Computed values

r²SCAN-D4/SMD//B3LYP-D4 gives the reaction of the NH₂O⁻ ion with SiH₂(GeH₃)-H (a cluster model of SiGe) in water that breaks the Si-H bond (associative attack at 1 molar etchant, with 3 more water molecules included explicitly) (remark: this method missed its lab check; the vibrations don't confirm a saddle) a ΔG_TS1 relative to the sum of the isolated reactants (Si–O bond making, T = 25 °C) of 30.2 kJ mol⁻¹.
r²SCAN-D4/SMD//B3LYP-D4 gives the oxidation of the Si–C bond of the SiC or SiCO cluster model Si(OH)₂F–CH₂SiH₃ by CH₃C(O)OOH (aq) (1 M etchant, +3 explicit H2O, multi-step oxidation) (remark: this method missed its lab check; in ωB97M-V/SMD it lies below a neighboring minimum, so is no barrier from that side) an activation free energy ΔG‡ from the isolated reactants to TS1 at 25 °C (H transfer with formation of the Si-O bond) of 50.1 kJ mol⁻¹.
ωB97M-V/SMD//B3LYP-D4 gives the TiF₃-NH₂ + HF/H₃O⁺ reaction (aq, Ti–N cleavage, cluster model of oxidized Ti nitride surface) (extra explicit H2O: 3, etchant: 1 mol/L, preassociated, pathway: metal binds incoming ligand first) (remark: this method missed its lab check; includes the metal's uptake of water; the metal may hold too few waters) an activation free energy ΔG‡ from the isolated reactants to TS1 at 25 °C (H transfer with formation of the Ti-F bond) of -65.5 kJ mol⁻¹.
LC-ωPBE-D3(BJ)/SMD//B3LYP-D4 gives the aqueous cleavage of the Si-C bond of SiF3-CH=CH2 (a cluster model of a low-k film, as made or after a plasma) by acid hydrolysis with H3O⁺ (associative attack at 1 molar etchant, with 3 more water molecules included explicitly) (remark: this method missed its lab check; no saddle was found, so a constrained structure stands in for it; in ωB97M-V/SMD it lies below a neighboring minimum, so is no barrier from that side; probably too high, as the hydronium must stay beside the bond) a ΔG_TS1 relative to the sum of the isolated reactants (Si–O bond making, T = 25 °C) of 54.5 kJ mol⁻¹.
LC-ωPBE-D3(BJ)/SMD//B3LYP-D4 predicts that the aqueous cleavage of the Y-O bond of Y(OH)2(H2O)-OY(OH)2(H2O) (a cluster model of Y2O3) by F⁻ (3 further explicit waters, etchant at 1 mol/L, a path on which the metal first binds the new group) (remark: this method missed its lab check; includes the metal's uptake of water; the metal may hold too few waters; forms with a further bridge, which can be much lower, were left out) has a ΔG_TS1 relative to the sum of the isolated reactants (Y–F bond making, T = 25 °C) of -18.1 kJ mol⁻¹ and a relative free energy of the product complex (PC) at 25 °C, with the sum of the isolated reactants set to zero of -38.0 kJ mol⁻¹.
LC-ωPBE-D3(BJ)/SMD//B3LYP-D4 predicts that the aqueous SiF₃-Ge(SiH₃)₃ + HF reaction (Si–Ge cleavage, SiGe cluster model) (associative attack at 1 molar etchant, with 3 more water molecules included explicitly) (remark: this method missed its lab check; in ωB97M-V/SMD it lies below a neighboring minimum, so is no barrier from that side) has an activation free energy ΔG‡ from the isolated reactants to TS1 at 25 °C (H transfer with formation of the Si-F bond) of 27.4 kJ mol⁻¹ and a ΔG‡ of TS3 for Si–O formation with H transfer at 25 °C, measured from the separated reactants of 69.3 kJ mol⁻¹.
LC-ωPBE-D3(BJ)/SMD//B3LYP-D4 predicts that the aqueous-phase oxidation of Si(OH)₂F-GeH₃ (a model cluster for SiGe) with H₂O₂ at the Si-Ge bond (1 M etchant, +3 explicit H2O, multi-step oxidation) (remark: this method missed its lab check; in ωB97M-V/SMD it lies below a neighboring minimum, so is no barrier from that side) has an activation free energy ΔG‡ from the isolated reactants to TS1 at 25 °C (H transfer with formation of the Si-O bond) of 46.5 kJ mol⁻¹.
ωB97M-V/C-PCM//B3LYP-D4 gives the aqueous cleavage of the Si-Si bond of SiF-Si at a corner of a ten-atom cage cut from silicon and capped with H, as on a (111) face (a cluster model of silicon) by acid hydrolysis with H3O⁺ (associative attack at 1 molar etchant, with 3 more water molecules included explicitly) (remark: this method missed its lab check; probably too high, as the hydronium must stay beside the bond) an activation free energy ΔG‡ from the isolated reactants to TS1 at 25 °C (H transfer with formation of the Si-O bond) of 129.7 kJ mol⁻¹, a Gibbs free energy of the first intermediate (adduct) relative to the separated reactants at 25 °C of 133.7 kJ mol⁻¹, a second-intermediate free energy referenced to the free reactants (bond broken, entering group bonded to the centre, 25 °C) of 193.2 kJ mol⁻¹ and a relative free energy of the product complex (PC) at 25 °C, with the sum of the isolated reactants set to zero of -22.9 kJ mol⁻¹.
LC-ωPBE-D3(BJ)/SMD//B3LYP-D4 gives the aqueous Al(OH)₂(H₂O)-OAl(OH)₂(H₂O) + HCl reaction (Al–O cleavage, Al₂O₃ cluster model) (extra explicit H2O: 3, etchant: 1 mol/L, preassociated, pathway: metal binds incoming ligand first) (remark: this method missed its lab check; includes the metal's uptake of water; the metal may hold too few waters; forms with a further bridge, which can be much lower, were left out) an activation free energy ΔG‡ from the isolated reactants to TS1 at 25 °C (H transfer with formation of the Al-Cl bond) of -31.6 kJ mol⁻¹, an intermediate free energy referenced to the free reactants (bond not yet broken, entering group other than water bonded to the metal, 25 °C) of -43.4 kJ mol⁻¹ and a relative free energy of the product complex (PC) at 25 °C, with the sum of the isolated reactants set to zero of -24.8 kJ mol⁻¹.
LC-ωPBE-D3(BJ)/SMD//B3LYP-D4 gives the Al-Sb hydrolysis step in acidic wet etching of AlSb (modeled by the Al(OH)₂(H₂O)-SbH₂ cluster) with aqueous H₃O⁺ (hydrolysis reaction, 3 additional explicit waters, etchant concentration 1 mol/L) (remark: this method missed its lab check; includes the metal's uptake of water; the metal may hold too few waters) a G_rel(TS1), separated-reactant reference, Al–Sb cleavage, 25 °C of 26.6 kJ mol⁻¹, a Gibbs energy of the intermediate relative to the separated reactants, with the bond broken and no new group other than water on the metal, 25 °C of -7.7 kJ mol⁻¹, a relative Gibbs energy of TS2 (hydrogen transfer, 25 °C, separated reactants as zero) of -1.9 kJ mol⁻¹ and a relative free energy of the product complex (PC) at 25 °C, with the sum of the isolated reactants set to zero of -74.4 kJ mol⁻¹.
r²SCAN-D4/SMD//B3LYP-D4 predicts that the silicon nitride wet-etch step in which aqueous HF with H₃PO₄ breaks the Si-N bond of the model cluster Si(NHSiH₃)₂F-NHSiH₃ (associative reaction path, 1 M etchant as a preformed complex, 3 added explicit waters) (remark: this method missed its lab check; no saddle was found, so a constrained structure stands in for it) has a ΔG_TS1 relative to the sum of the isolated reactants (Si–F bond making, T = 25 °C) of 32.4 kJ mol⁻¹.
LC-ωPBE-D3(BJ)/SMD//B3LYP-D4 predicts that the aqueous cleavage of the Si-N bond of SiF2-NH in the ring SiF2NH(SiH2NH)2 (a cluster model of silicon nitride) by water (helped by H3PO4) (3 further explicit waters, etchant at 1 mol/L, associative path) (remark: this method missed its lab check; the vibrations don't confirm a saddle) has a ΔG_TS1 relative to the sum of the isolated reactants (Si–O bond making, T = 25 °C) of 40.4 kJ mol⁻¹.